Calculated properties

formula, space group, theory, ΔE_f [eV atom⁻¹]
tetragonal BaLaCu2O5, "P4/mmm, no. 123", GGA-PBEsol, -1.92